Computed values

Y3As2Bi [P-3m1], neutral Bi-on-As antisite, 24-atom cell by HSEsol → N(E) within ~0.4 eV of E<sub>F</sub> 0.134 states/eV per atom
K2Li2ThS4 [C2/m], (010) surface, 4.1 Å film by DFT (PBEsol) → ionisation energy 4.72 eV
Cs<sub>4</sub>RuO<sub>4</sub> (100) [#87], 4.3 Å thick film by DFT (PBEsol) (remark: not the ground state) → magnetic moment 0.22 μB/atom
MoIr<sub>4</sub>Cu<sub>3</sub>Al<sub>4</sub> (100) [#5], 8.1 Å thick film by DFT (r2SCAN) → N(E) within ~0.2 eV of E<sub>F</sub> 0.525 states/eV per atom
FeCo<sub>4</sub>Al<sub>3</sub> [#123], neutral vacancy on the Fe sublattice, 32-atom simulation cell, with respect to the elemental phases by DFT (r2SCAN) → defect formation energy 3.42 eV
Ca<sub>2</sub>MgSbBi (010) [#36], 8.7 Å thick film by DFT (r2SCAN) → E<sub>surf</sub> 0.62 J/m²
Ga<sub>2</sub>AlN<sub>2</sub>P [#44], neutral vacancy on the Al sublattice, 30-atom simulation cell, with respect to the elemental phases by mBEEF (remark: doubtful: it includes the strain energy of another functional's geometry) → defect formation energy 3.89 eV
RuCoNi (100) [#12], 15.7 Å thick film by HISS → computed energy band gap 0.00 eV
InGaN<sub>2</sub> [#160], C substituting for N (next to 1 Ga and 3 In), substituted fraction x = 1/14 by DFT (PBEsol) → substitution energy 3.49 eV
Rh<sub>3</sub>Pd (110) [#123], 7.6 Å thick film by hybrid DFT (HSE06) (remark: doubtful) → N(E) within ~0.2 eV of E<sub>F</sub> 1.205 states/eV per atom
BaZrN<sub>2</sub> [#122] by SevenNet-l3i5 (machine-learned potential) (remark: doubtful: it relaxed to a cell whose proportions differ from the given one's by over 8%) → polycrystalline shear modulus in the Voigt-Reuss-Hill approximation 22.54 GPa, isotropic Young's modulus in the Voigt–Reuss–Hill (VRH) scheme 61.88 GPa, elastic constant C<sub>11</sub> 137.9 GPa, elastic constant C<sub>12</sub> 68.61 GPa, elastic constant C<sub>13</sub> 77.43 GPa, elastic constant C<sub>33</sub> 74.04 GPa
Sn<sub>4</sub>SSe<sub>7</sub> [#8], free-standing 2D crystal, layer number N = 1 by SCAN → harmonic average of the effective mass of holes over crystal directions 0.359 m0
Zr<sub>3</sub>Ni<sub>4</sub>Sb<sub>2</sub>As<sub>2</sub> [#42], neutral Li interstitial defect, 33-atom simulation cell, with respect to the elemental phases by hybrid DFT (HSE06) (remark: doubtful: it includes the strain energy of another functional's geometry) → defect formation energy -1.21 eV
Sr<sub>2</sub>NiH<sub>4</sub> [#139] by PET-OMat-S (machine-learned potential) → volume 14.6 Å3/atom
BaSrGa<sub>2</sub>Al<sub>2</sub> [#99], Li substituting for Ga (site 1 of 2), substituted fraction x = 1/8 by hybrid DFT (HSE06) → substitution energy 1.36 eV
Pd<sub>2</sub>Zn<sub>5</sub> [#127] by hybrid DFT (HSE06) → computed energy band gap 0.00 eV